Simulation summary

With PBEsol, we obtain for an adatom of silicon on the Si-terminated (10-11) facet of NbSi<sub>2</sub> (C40) (ideal cut) (remark: not checked against measurements; its lowest form is Si vacancy plus 2 × Si adatom; may depend on the cell's size; may not be converged with the cell's size; uses lower magnetic states in which it wasn't relaxed; another, rearranged cut of this plane is lower; this ideal face wouldn't be stable in equilibrium) an effective formation energy with chemical potentials set by the stoichiometric bulk crystal at 300 °C of -0.52 eV.